DFT results

According to HSE06, Ra₂Cu₃O₅ (Cmmm) (remark: without scattering by spins) has an a-axis lattice thermal conductivity at room temperature (BTE, HSE06) of 5.63 W/m-K, a HSE06-BTE κl ∥ b at room temperature of 4.15 W/m-K, a κL along c at room temperature (HSE06, phonon BTE) of 2.66 W/m-K, a Tr(κL)/3 of the isotope-pure crystal at room temperature from the phonon Boltzmann equation with HSE06 of 4.16 W/m-K and a largest eigenvalue of the κl tensor at room temperature (HSE06 + BTE) of 5.63 W/m-K.
According to HSE06, FeAs2O6 (P-31m) (remark: without scattering by spins) has an a-axis lattice thermal conductivity at room temperature (BTE, HSE06) of 21.83 W/m-K, a HSE06-BTE κl ∥ b at room temperature of 20.74 W/m-K, a κL along c at room temperature (HSE06, phonon BTE) of 8.07 W/m-K, a Tr(κL)/3 of the isotope-pure crystal at room temperature from the phonon Boltzmann equation with HSE06 of 16.93 W/m-K and a largest eigenvalue of the κl tensor at room temperature (HSE06 + BTE) of 21.83 W/m-K.
At the HSE06 level, calciotantite (CaTa₄O₁₁) shows an a-axis lattice thermal conductivity at room temperature (BTE, HSE06) of 1.82 W/m-K, a HSE06-BTE κl ∥ b at room temperature of 1.82 W/m-K, a κL along c at room temperature (HSE06, phonon BTE) of 2.99 W/m-K, a Λ50 at room temperature (phonon BTE, HSE06) of 14.5 nm, a Tr(κL)/3 of the isotope-pure crystal at room temperature from the phonon Boltzmann equation with HSE06 of 2.24 W/m-K and a 4ph share of the total scattering rate of heat-carrying phonons at room temperature (HSE06 phonon BTE) of 16.7 %.
According to HSE06, Ba₂Cu₃O₅ (Cmmm) (remark: without scattering by spins) has an a-axis lattice thermal conductivity at room temperature (BTE, HSE06) of 6.73 W/m-K, a HSE06-BTE κl ∥ b at room temperature of 5.07 W/m-K, a κL along c at room temperature (HSE06, phonon BTE) of 3.15 W/m-K, a Tr(κL)/3 of the isotope-pure crystal at room temperature from the phonon Boltzmann equation with HSE06 of 5.00 W/m-K and a largest eigenvalue of the κl tensor at room temperature (HSE06 + BTE) of 6.73 W/m-K.
At the HSE06 level, AgAl₅Se₈ (P4̄2m) shows an a-axis lattice thermal conductivity at room temperature (BTE, HSE06) of 3.69 W/m-K, a HSE06-BTE κl ∥ b at room temperature of 3.69 W/m-K, a κL along c at room temperature (HSE06, phonon BTE) of 1.19 W/m-K, a Λ50 at room temperature (phonon BTE, HSE06) of 40.5 nm, a Tr(κL)/3 of the isotope-pure crystal at room temperature from the phonon Boltzmann equation with HSE06 of 2.90 W/m-K and a 4ph share of the total scattering rate of heat-carrying phonons at room temperature (HSE06 phonon BTE) of 16.4 %.
According to HSE06, cubic spinel zinc indate has an a-axis lattice thermal conductivity at room temperature (BTE, HSE06) of 17.13 W/m-K, a HSE06-BTE κl ∥ b at room temperature of 17.13 W/m-K, a κL along c at room temperature (HSE06, phonon BTE) of 17.13 W/m-K, a Λ50 at room temperature (phonon BTE, HSE06) of 112.6 nm, a Tr(κL)/3 of the isotope-pure crystal at room temperature from the phonon Boltzmann equation with HSE06 of 17.30 W/m-K and a 4ph share of the total scattering rate of heat-carrying phonons at room temperature (HSE06 phonon BTE) of 4.8 %.
According to HSE06, germanium(II) oxide (GeO) (P2₁2₁2₁) has an a-axis lattice thermal conductivity at room temperature (BTE, HSE06) of 2.72 W/m-K, a HSE06-BTE κl ∥ b at room temperature of 2.68 W/m-K, a κL along c at room temperature (HSE06, phonon BTE) of 2.86 W/m-K, a Λ50 at room temperature (phonon BTE, HSE06) of 17.8 nm, a Tr(κL)/3 of the isotope-pure crystal at room temperature from the phonon Boltzmann equation with HSE06 of 2.79 W/m-K and a 4ph share of the total scattering rate of heat-carrying phonons at room temperature (HSE06 phonon BTE) of 5.1 %.
According to HSE06, Mg3MoN4 (Pmn21) has an a-axis lattice thermal conductivity at room temperature (BTE, HSE06) of 40.03 W/m-K, a HSE06-BTE κl ∥ b at room temperature of 33.08 W/m-K, a κL along c at room temperature (HSE06, phonon BTE) of 41.66 W/m-K, a Λ50 at room temperature (phonon BTE, HSE06) of 147.0 nm, a Tr(κL)/3 of the isotope-pure crystal at room temperature from the phonon Boltzmann equation with HSE06 of 41.02 W/m-K and a 4ph share of the total scattering rate of heat-carrying phonons at room temperature (HSE06 phonon BTE) of 2.4 %.
According to HSE06, CaGe(PO₄)₂ (C2/c) has an a-axis lattice thermal conductivity at room temperature (BTE, HSE06) of 2.17 W/m-K, a HSE06-BTE κl ∥ b at room temperature of 4.81 W/m-K, a κL along c at room temperature (HSE06, phonon BTE) of 3.18 W/m-K, a Λ50 at room temperature (phonon BTE, HSE06) of 15.8 nm, a Tr(κL)/3 of the isotope-pure crystal at room temperature from the phonon Boltzmann equation with HSE06 of 3.43 W/m-K and a 4ph share of the total scattering rate of heat-carrying phonons at room temperature (HSE06 phonon BTE) of 13.4 %.
At the HSE06 level, monoclinic hafnium molybdate (C2/c) shows an a-axis lattice thermal conductivity at room temperature (BTE, HSE06) of 2.58 W/m-K, a HSE06-BTE κl ∥ b at room temperature of 1.95 W/m-K, a κL along c at room temperature (HSE06, phonon BTE) of 2.58 W/m-K, a Λ50 at room temperature (phonon BTE, HSE06) of 13.6 nm, a Tr(κL)/3 of the isotope-pure crystal at room temperature from the phonon Boltzmann equation with HSE06 of 2.48 W/m-K and a 4ph share of the total scattering rate of heat-carrying phonons at room temperature (HSE06 phonon BTE) of 21.3 %.
According to HSE06, Ag₂MgSiTe₄ (I4̄2m) has an a-axis lattice thermal conductivity at room temperature (BTE, HSE06) of 1.52 W/m-K, a HSE06-BTE κl ∥ b at room temperature of 1.52 W/m-K, a κL along c at room temperature (HSE06, phonon BTE) of 1.17 W/m-K, a Λ50 at room temperature (phonon BTE, HSE06) of 44.1 nm, a Tr(κL)/3 of the isotope-pure crystal at room temperature from the phonon Boltzmann equation with HSE06 of 1.43 W/m-K and a 4ph share of the total scattering rate of heat-carrying phonons at room temperature (HSE06 phonon BTE) of 24.0 %.
At the HSE06 level, MgCd₂ZnTe₄ (I4̄) shows an a-axis lattice thermal conductivity at room temperature (BTE, HSE06) of 5.51 W/m-K, a HSE06-BTE κl ∥ b at room temperature of 5.51 W/m-K, a κL along c at room temperature (HSE06, phonon BTE) of 5.26 W/m-K, a Λ50 at room temperature (phonon BTE, HSE06) of 187.4 nm, a Tr(κL)/3 of the isotope-pure crystal at room temperature from the phonon Boltzmann equation with HSE06 of 5.52 W/m-K and a 4ph share of the total scattering rate of heat-carrying phonons at room temperature (HSE06 phonon BTE) of 16.6 %.